Computed values

amorphous La2Si2O7, one H2O molecule, at one cell's bottleneck, in a ring of 2 La, 3 Si and 5 O atoms, centred 1.6 Å from the nearest atom of the undisturbed glass, closest contact H to O 1.39 Å
functional: PBE0-D3(BJ) on r²SCAN+rVV10 geometries
remark: not checked against measurements; a learned potential made the glass; bonds of the glass change; for the intact gas, which may also react with the glass; a lower path may be missing
gas permeation barrier, taken as the maximum insertion energy along the easiest path through the glass with respect to the free gas: 0.98 eV
migration energy Em (deepest site to the peak of the lowest-barrier path across the glass): 1.99 eV

amorphous CaMgSi2O6, one Ar atom, at one cell's bottleneck, in a ring of 1 Ca, 2 Mg, 3 Si and 6 O atoms, centred 1.97 Å from the nearest atom of the undisturbed glass, closest contact Ar to O 2.52 Å
functional: PBE0-D3(BJ) on r²SCAN+rVV10 geometries
remark: not checked against measurements; a learned potential made the glass; bonds of the glass change
gas permeation barrier, taken as the maximum insertion energy along the easiest path through the glass with respect to the free gas: 2.44 eV
migration energy Em (deepest site to the peak of the lowest-barrier path across the glass): 2.57 eV